Compound & Symmetry & System & Method & Remark & Result \\
\hline
ilmenite-type CaSnO3 & - & point defect Ag_{Sn}, 1 in 6 & DFT-r2SCAN & - & total spin magnetic moment of the cell 1 μ_B; largest local spin magnetic moment μ_spin 0.274 μ_B \\
Ti5Ga2Sn & Fmmm & point defect V_{Ti}^{0} (site 1 of 3), 32-atom cell, from the pure elements & DFT-r2SCAN & doubtful: it includes the strain energy of another functional's geometry & formation energy 2.10 eV \\
WGeSi & P4mm & point defect Al_{Si} (next to 1 Ge, 4 Si and 5 W), 1 in 16 & r²SCAN+D3(BJ)-ATM & - & substitutional energy 0.00 eV \\
Ge5S2SeTe2 & Cm & (010) face, 5.9 Å film & DFT-HSE06 & - & E_vac − E_VBM 4.97 eV \\
TaWCN & P-6m2 & (11-20) surface, 7.3 Å film & DFT-r2SCAN & - & mean NN distance 2.113 Å; extent of the slab's atomic coordinates along the surface normal 5.780 Å; closest atom–atom distance 2.009 Å \\
Rb4Au2SbBi & Amm2 & point defect Mn_{Au}, 1 in 8 & MACE-MPA-0 (machine-learned potential) & - & substitutional energy 1.54 eV \\
BaPdAs & P-6m2 & (11-20) surface, 8.6 Å film & rev-vdW-DF2 & - & WF 3.38 eV \\
LuAlO3 & Imma & point defect Si_{Al}, 1 in 8 & DFT-r2SCAN & - & substitutional energy 4.33 eV \\
YbNiGa & Pnma & (001) face, 11.0 Å film & DFT-HSE06 & - & WF 2.56 eV \\
RhPtSi & F-43m & point defect Fe_{Pt}, 1 in 8 & DFT-PBEsol & - & substitutional energy 1.69 eV \\
MgLaRu & P31m & neutral La vacancy, 27-atom cell & DFT-r2SCAN & - & mean outward displacement of first-shell atoms from the defect site -0.015 Å; largest displacement of a host atom 0.719 Å \\
MnAu14Ge & Amm2 & point defect V_{Au}^{0} (site 7 of 7), 32-atom cell, from the pure elements & DFT-r2SCAN & - & formation energy 0.33 eV \\